According to DFT (LDA), rhombohedral VGeO<sub>2</sub> (R-3m, No. 166) has a mean density of states in a window of roughly ±0.4 eV centred on E<sub>F</sub> of 0.720 states/eV per atom.